According to DFT (r2SCAN), zinc blende ZnTe has a volumetric mass density of 5.60 g/cm^3, a decomposition energy ΔEd (compound minus competing phases) of -402 meV atom⁻¹ and an atomisation energy per atom of 2.44 eV/atom. In the lab, ZnTe (F-43m) shows a density of 5.65 g/cm³ (zincblende, 300 K) and a cohesive energy of 2.28 eV per atom (printed per chemical bond, four bonds per atom pair).
According to r2SCAN+rVV10, trigonal CrInZn2Te4 [P-3m1] has a cell volume per atom of 28.1 Å3/atom.
At the DFT (r2SCAN) level, monoclinic Cr5KSe8 [C2/m] shows a volumetric mass density of 5.06 g/cm^3, a decomposition energy ΔEd (compound minus competing phases) of -14 meV atom⁻¹ and an atomisation energy per atom of 3.70 eV/atom.
At the DFT (r2SCAN) level, monoclinic MoNa4O4 [C2/m] shows a cell volume per atom of 14.8 Å3/atom.
According to DFT-PBE, orthorhombic Bi2Pb2TmNa3 [Fmmm] has a volumetric mass density of 7.82 g/cm^3, a decomposition energy ΔEd (compound minus competing phases) of 87 meV atom⁻¹ and a density of states at the Fermi energy of 0.40 per eV per atom.
According to DFT (r2SCAN), tetragonal BaLi2Ge2 [I4/mmm] has a net spin moment of 0.00 μ_B/atom.
At the DFT-PBE level, CrVO3 [R-3] shows an E_f of -2.11 eV/atom.
At the r2SCAN+rVV10 level, monoclinic Zr5S9F2 [Cm] shows a net spin moment of 0.00 μ_B/atom.
At the hybrid DFT (HSE06) level, trigonal SnGa2TeSe2 [P3m1] shows a computed direct band gap of 0.70 eV.
At the DFT (r2SCAN) level, cubic PdTlCsF6 [F-43m] shows a cell volume per atom of 18.3 Å3/atom.
At the r2SCAN+U level, monoclinic MnSeO3 [Cc] shows a maximum local magnetic moment of 4.20 Bohr magnetons, a magnetization of 0.00 T and an energy of the lowest non-ferromagnetic order relative to the ferromagnetic state of -11 meV per magnetic atom. As measured, MnSeO3 (perovskite, Pnma) has an ordered moment of 4.64 μB (for Mn, 2.6 K, neutron powder diffraction).
According to DFT (r2SCAN), monoclinic BaAg2CdP2O8 [C2/m] (without spin polarization) has an E_f of -2.04 eV/atom.